First-principles data

Crystal & Symmetry & Theory & Remark & Net magnetic moment [μB/atom] \\
\hline
RbMgAlF6 & P4mm & HSE & - & 0.00 \\
TlBa2O3Br & P63/mmc & r²SCAN & - & 0.00 \\
Cu2ScInS4 & I-42m & r²SCAN & - & 0.00 \\
silica sodalite (SiO2) & Im-3m & r²SCAN & - & 0.00 \\
Sr2FeTiO6 & P4/mmm & r2SCAN+U & - & 0.40 \\
Co2WCl7 & Pmc21 & r2SCAN+U & - & 0.00 \\
NaFe5O8 & P4332 & r2SCAN+U & the magnetic order is undecided & 0.36 \\
LiBS2 & Pna21 & r²SCAN & - & 0.00 \\
Li2O & P4/n & r²SCAN & - & 0.00 \\
ArK2Te & Fm-3m & r2SCAN+rVV10 & - & 0.00 \\
YMgPd & P-62m & GGA-PBE & - & 0.00 \\
Ta4AlGe & P4/mcc & GGA-PBE & - & 0.00 \\
MnBr2 & Pnnm & r2SCAN+rVV10 & - & 0.00 \\
RbZnP & P63/mmc & GGA-PBE & - & 0.00 \\
CoThN & Cmcm & r²SCAN & the magnetic order is undecided & 0.49 \\
SrB2P2O9 & C2 & r²SCAN & - & 0.00 \\
Sr2FeO4 & I4/mmm & r2SCAN+U & the magnetic order is undecided & 0.57 \\
Li2MnF4 & P1 & r²SCAN & the magnetic order is undecided & 0.36 \\
V4ReGaC4 & P-6m2 & r²SCAN & - & 0.00 \\
Ni2SeS & P-6m2 & r²SCAN & - & 0.00 \\
Tl2FeVS4 & P4222 & HSE & - & 0.00 \\
TiFeOsGe & F-43m & r²SCAN & - & 0.00 \\
La3Al & Pm-3m & r²SCAN & - & 0.00 \\
CaAu2Al2 & P4/nmm & r²SCAN & - & 0.00 \\
SrCr4O6 & P21/m & r2SCAN+U & the magnetic order is undecided & 0.00 \\
Ba2ZnO3 & Cmcm & r²SCAN & - & 0.00 \\
La2O2Te & I4/mmm & HSE & - & 0.00 \\
NaCrTiO4 & Pnma & r2SCAN+U & - & 0.00 \\
LiBO2 & Pc & r2SCANh & - & 0.00 \\
EuAuBi & P63mc & r²SCAN & - & 2.33 \\
Sc2SnF8 & Immm & r2SCAN+rVV10 & - & 0.00 \\
Mg3W2B10 & P6/mmm & GGA-PBE & - & 0.00 \\